DFT results

According to DFT (r2SCAN), the (112) face of Ga2TaSi (I4/mmm) has a WF of 4.3 eV.

At the G₀W₀@r2SCAN, with the vacuum from r2SCAN level, the (010) face of Mg2Ba6Li4NF17 (Cmmm) shows an ionisation potential of the most stable crystal face from one-shot GW of 4.32 eV and a G0W0 electron affinity of 0.13 eV.

According to DFT (r2SCAN), the (221) face of cubic Al3Ti has a surface energy σ of 1.4 J m⁻².

According to DFT (r2SCAN), Al2La3Ba2O9 (I4/mmm) has a theoretical density of 6.49 g/cm^3, a formation energy with respect to competing phases of 89 meV atom⁻¹, an atomization energy per atom of 6.33 eV atom⁻¹ and a density of states at the Fermi level of 0.19 per eV per atom.

At the DFT (r2SCAN) level, the (001) face of Ir3SrGe3 (I4/mmm) shows a WF of 4.8 eV.

According to hybrid DFT (HSE06), CaSrGe (Pnma) has a theoretical band gap of 0.8 eV.

At the r2SCANh level, NiGa16TiSn6O40 (P1) shows a magnetization M of 0.0 μ_B/atom.

According to DFT (r2SCAN), the (0001) face of Bi2Rh (P31m) has a surface energy σ of 0.2 J m⁻².

At the hybrid DFT (HSE06) level, V5PtNa18Cl36 (P2) shows a formation enthalpy of -1.8 eV atom⁻¹.

At the DFT (r2SCAN) level, Pb5HgRh2K (I4/mcm) shows a formation enthalpy of -0.2 eV atom⁻¹.

According to DFT (r2SCAN), PtRu3Ti4 (Pmmm) has a theoretical density of 9.74 g/cm^3, a formation energy with respect to competing phases of 67 meV atom⁻¹, an atomization energy per atom of 6.23 eV atom⁻¹ and a density of states at the Fermi level of 0.81 per eV per atom.

At the DFT (r2SCAN) level, Al2B7C8N3 (Amm2) shows a magnetization M of 0.0 μ_B/atom.

At the r2SCAN+rVV10 level, PtTb6CaI12 (R-3) shows a shear modulus of 15 GPa and an E of 36 GPa.

At the DFT (r2SCAN) level, Nb2Sn2O7 (C2) shows a magnetization M of 0.0 μ_B/atom.

At the DFT (r2SCAN) level, the (11-20) face of Au2Ca3Ba3Si (P-62m) shows a surface energy σ of 0.5 J m⁻².

At the r2SCAN+rVV10 level, Ti3C2Bi2 (P-3m1) (without spin polarization) shows a theoretical band gap of 0.0 eV.

According to DFT (r2SCAN), Hf5Sc18LaN24 (I4/mmm) has a theoretical density of 6.44 g/cm^3, a formation energy with respect to competing phases of 47 meV atom⁻¹, an atomization energy per atom of 6.76 eV atom⁻¹ and a density of states at the Fermi level of 0.13 per eV per atom.

According to DFT (r2SCAN), the (15-1) face of WSi2 (C2/m) has a surface energy σ of 2.1 J m⁻².

According to r2SCAN+rVV10, Sn2YLuBaSe (Pmmn) has a magnetization M of 0.0 μ_B/atom.

At the r2SCAN+rVV10 level, Ti4Sr3Cs2O11F2 (Fmm2) shows a theoretical band gap of 1.4 eV.

At the HSE06, as a correction to r2SCAN+rVV10 level, the (10-10) surface of Cd(OH)F (P63mc) (atoms: as cut) shows a HSE06 depth of the valence band maximum below the vacuum level of 8.86 eV and an electron affinity (EA) from the HSE06 hybrid functional of 4.97 eV.

According to DFT (r2SCAN), NiHf (Pnma) has an rms electron velocity at the Fermi level of 2.49 10⁵ m/s, a Drude plasma frequency for E ∥ a of 2.85 eV, an ω_p (E ∥ b) of 2.53 eV and a c-axis plasma frequency of 3.12 eV.

According to r2SCAN+rVV10, TiBa2O4 (I4/mmm) has a magnetization M of 0.0 μ_B/atom.

At the r2SCAN+rVV10 level, Cd3ZnTe2Se2 (Pmn21) shows a theoretical density of 5.70 g/cm^3, a formation energy with respect to competing phases of 31 meV atom⁻¹ and an atomization energy per atom of 2.63 eV atom⁻¹.

According to r2SCAN+rVV10, TaNaSeS (P6_3mc) has a bulk modulus of 83 GPa.

According to DFT (r2SCAN), Ta6Zn3AcBa8O27 (P-31m) has a bulk modulus of 156 GPa.

According to hybrid DFT (HSE06), HfCaRb2O4 (P2/c) has a theoretical band gap of 5.3 eV.

According to DFT (r2SCAN), CdCaCs2Cl6 (Fm-3m) has a high-frequency dielectric constant ε_∞ (r2SCAN) of 2.86.

At the r2SCAN+rVV10 level, VBa3Se5 (I4/mcm) (remark: the magnetic order is undecided) shows a maximum local moment m_max of 0.97 Bohr magnetons and a magnetisation μ_0M of 0.04 T.

According to RPA on RPBE's orbitals, for r2SCAN's lowest face, AlRuLu2 (Amm2) has a RPA surface energy of 1.21 J m⁻².

At the r2SCAN+rVV10 level, In2BiSbS6 (Pmn2_1) shows a magnetization M of 0.0 μ_B/atom.

At the r2SCAN+rVV10 level, GeTa2O6 (Cc) shows an average volume per atom of 12 Å^3/atom.